Calculated properties

La$_2$Hf$_2$O$_7$(110) [Fd$\bar{3}$m]/BaSe$_3$(100) [P$\bar{4}$2$_1$m] heterojunction; r2SCAN+rVV10 with HSE06 band edges; ΔE$_v$ (La$_2$Hf$_2$O$_7$ relative to BaSe$_3$): -1.96 eV; ΔE$_c$ (La$_2$Hf$_2$O$_7$ relative to BaSe$_3$): 2.08 eV
CaMoO$_4$(001) [I4$_1$/a]/BaTe(100) [Fm$\bar{3}$m] heterojunction; r2SCAN+rVV10 with HSE06 band edges; ΔE$_v$ (CaMoO$_4$ relative to BaTe): -3.80 eV; ΔE$_c$ (CaMoO$_4$ relative to BaTe): -1.02 eV